DFT results

formula	method	result
4H-SiC grown at T = 1600 °C with anion share 1 and doped with Al to 10^18.4 cm^-3	VASP (PBEsol)	log₁₀ of the hole density in cm⁻³ 17.75; log10 of the compensating charge density in cm⁻³ 12.4; dopant supersaturation -1.06 eV
ZnTe, doped with 10^20.7 cm⁻³ Ag, grown at 850 °C with anion share 1 and 10^−1 bar of hydrogen, annealed at 500 °C	VASP (PBEsol)	log₁₀ of the hole density in cm⁻³ 20.50; acceptor ionisation energy 0.0579 eV; log10 of the compensating charge density in cm⁻³ 18.61; dopant supersaturation 0.0699 eV
WS2 with Ta impurities at 10^20.65 cm⁻³, grown at 1100 °C under conditions corresponding to 0.5 on a scale from anion-poor (0) to anion-rich (1)	VASP (PBEsol with hybrid band edges)	log₁₀ of the hole density in cm⁻³ 20.65; acceptor ionisation energy 0.203 eV; decimal logarithm of the solubility in atoms per cubic centimetre 20.57; dopant supersaturation 0.0576 eV
Ge, doped with 10^20.33 cm⁻³ Ga, grown at 600 °C	VASP (PBEsol with hybrid band edges)	log₁₀ of the hole density in cm⁻³ 20.33; acceptor ionisation energy 0.00817 eV
SnSe with Na impurities at 10^19.08 cm⁻³, grown at 570 °C under conditions corresponding to 0.8 on a scale from anion-poor (0) to anion-rich (1)	our DFT code (r²SCAN)	log₁₀ of the hole density in cm⁻³ 20.04; decimal logarithm of the solubility in atoms per cubic centimetre 20.46; dopant supersaturation -0.353 eV
GaAs, doped with 10^16.4 cm⁻³ Be, grown at 600 °C with anion share 0.2 and 10^−1 bar of hydrogen, annealed at 400 °C	VASP (PBEsol with hybrid band edges)	log₁₀ of the hole density in cm⁻³ 16.39; acceptor ionisation energy 0.0202 eV; decimal logarithm of the solubility in atoms per cubic centimetre 19.02; dopant supersaturation -0.910 eV